DFT results

With r2SCAN+U+rVV10, we obtain for trigonal TlBiVBr6 in P-31c a formation energy of -0.95 eV/atom. Calculations on tetragonal Ca2Ag5Zn2Al in P4/mbm with r2SCAN yield a mean Bader basin volume (Ca) of 14.0 Å³, a mean Bader basin volume (Ag) of 24.0 Å³, a mean Bader basin volume (Zn) of 16.2 Å³ and a mean Bader basin volume (Al) of 14.7 Å³. Calculations on NdMg in Pm-3m with r2SCAN yield a states at the Fermi level per eV per atom of its element (Nd 5d) of 1.74. Calculations on YScBr3 in C2/m with r2SCAN+rVV10 yield a volume of 28.4 Å³/atom. With r2SCAN, we obtain for orthorhombic Y2Co5Ni5 in Pmmm a magnetic moment of 0.85 μB/atom. Calculations on tetragonal Ca2Rh3IrAs4 in P-4m2 with r2SCAN yield a permittivity at 633 nm (ε1) of -6.0 and a permittivity at 633 nm (ε2) of 14. Calculations on AcGaAlH in P3m1 with r2SCAN yield an electrons per atom (filled shells, Ga 4p) of 2.4, a band centre from the valence band top (filled shells, Ga 4p) of -2.09 eV, an electrons per atom (filled shells, Al 3p) of 1.9, a band centre from the valence band top (filled shells, Al 3p) of -3.62 eV, an electrons per atom (filled shells, H 1s) of 1.0 and a band centre from the valence band top (filled shells, H 1s) of -5.32 eV. Calculations on triclinic C8H9NO in P-1 with r2SCAN+rVV10 yield a quadrupole coupling size (N) of 2.86 MHz and a highest NQR line (N) of 2.51 MHz. Calculations on tetragonal Y3Pt2 in P4/mbm with r2SCAN yield an interband ε2 (3 eV) of 8.9 and an interband ε2 (5 eV) of 7.5. With r2SCAN+rVV10, we obtain for triclinic dichloroquinacridone (C20H10Cl2N2O2) in P-1 a mean Bader basin volume (C) of 9.2 Å³, a mean Bader basin volume (H) of 5.4 Å³, a mean Bader basin volume (O) of 16.4 Å³, a mean Bader basin volume (N) of 12.7 Å³ and a mean Bader basin volume (Cl) of 31.1 Å³. With r2SCAN, we obtain for tetragonal Ba2Mg3GaGe4 in P-4m2 a states at the Fermi level per eV per atom of its element (Ba 5d) of 0.12, a states at the Fermi level per eV per atom of its element (Ga 4s) of 0.19, a states at the Fermi level per eV per atom of its element (Ga 4p) of 0.17, a states at the Fermi level per eV per atom of its element (Ge 4s) of 0.035 and a states at the Fermi level per eV per atom of its element (Ge 4p) of 0.26. Calculations on trigonal IrSCl in P3m1 with r2SCAN+rVV10 yield a distance to the next valence band of 1.08 eV. With r2SCAN, we obtain for GaAl3N4 in Pm a distance to the next valence band of 0.00 eV. With r2SCAN, we obtain for monoclinic Hf4Fe2AsP in Pm a nearest neighbours (Fe–P) of 2.34 Å, a nearest neighbours (Fe–As) of 2.41 Å and a nearest neighbours (Hf–Fe) of 2.62 Å. Calculations on tetragonal La2CoTi3O10 in I-4m2 with r2SCAN+U yield an electron density of states mass of 1.3 m_e, an effective density of conduction states at 300 K of 3.6e+19 per cm³, a distance to the next conduction band of its spin of 0.21 eV, a hole mass of 9.6 m_e, a hole density of states mass of 6.7 m_e and an effective density of valence states at 300 K of 4.3e+20 per cm³. With r2SCAN, we obtain for tetragonal Y2HfSi2 in P4/mbm a colour CIELAB (L*) of 73, a colour CIELAB (a*) of -4, a colour CIELAB (b*) of 2 and a colour CIELAB (C*) of 4. Calculations on orthorhombic K2FeC4O4 in Fddd with r2SCAN yield an elastic constant (C44) of 6.1 GPa, an elastic constant (C55) of 7.0 GPa and an elastic constant (C66) of 13.4 GPa. With r2SCAN, we obtain for orthorhombic ordered YGe0.25Si0.75 in Pmm2 a permittivity at 633 nm (ε1) of 6.4 and a permittivity at 633 nm (ε2) of 14. With r2SCAN, we obtain for hexagonal Zr3Cu2AuAl3 in P-62m an absorption of a small sphere in water (400 to 700 nm) of 14 μm²/μm³ and an absorption of a small sphere in water (700 to 1350 nm) of 4.4 μm²/μm³. With r2SCAN, we obtain for tetragonal ScHf2Ni9 in P4/mmm a formation energy of -0.45 eV/atom. With r2SCAN, we obtain for tetragonal La2Ir4InSi3 in P-4m2 a unscreened plasma energy of free electrons of 3.84 eV, a least unscreened plasma energy over polarisations of 3.06 eV, a lowest plasmon of 16.06 eV, a sunlight absorbed by an opaque piece of 46 %, a daylight through a 10 nm film of 26 % and a width of hyperbolic range of 0.00 eV. With r2SCAN, we obtain for La2AuSn3 in Fmmm an absorption of a small sphere in water (400 to 700 nm) of 16 μm²/μm³ and an absorption of a small sphere in water (700 to 1350 nm) of 4.8 μm²/μm³. With r2SCAN, we obtain for orthorhombic Zr3Cu6Ga5 in Immm an interband ε2 (3 eV) of 12 and an interband ε2 (5 eV) of 12. Calculations on monoclinic Rb3ScS3 in C2/m with r2SCAN+rVV10 yield an electron mass (at 4° from a) of 0.81 m_e, an electron mass (at 4° from the normal to the ab plane) of 5.7 m_e and an electron mass (along b) of 11 m_e.